Computed values

mBEEF gives orthorhombic BaPd2In5 (space group #71) (remark: doubtful: it includes the strain energy of another functional's geometry) a heat of formation of -0.6 eV atom⁻¹.
DFT-PBEsol predicts that trigonal C9Si7 (space group #156) has an electronic DOS in a window of about ±0.4 eV centered on the Fermi energy of 0.180 states/eV per atom.